Computed values

compound & case & method & interatomic distance R(Mo-O) for the bond cleaved during the reaction [Å] & Mo-O MBO (bond broken on reaction) & interatomic distance R(Si-N) for the bond cleaved during the reaction [Å] & Si-N MBO (bond broken on reaction) & Mo–N separation for the bond created by the reaction [Å] & Mo-N Mayer bond order (bond formed by the reaction) \\
\hline
reactant complex of the gas-phase reaction MoO2(acac)2 + cyclo[NHSiH2NHSiH2] → MoO2(NHSiH2NHSiH2OC(CH3)(CHC(O)(CH3)))(acac) & singlet; second reactant: a molecular model of a silazane ring of two Si; surface modeled: silicon nitride; acac: acetylacetonate & ωB97X-D3(BJ) & 2.00 & 0.94 & 1.72 & 1.10 & 3.93 & 0.00 \\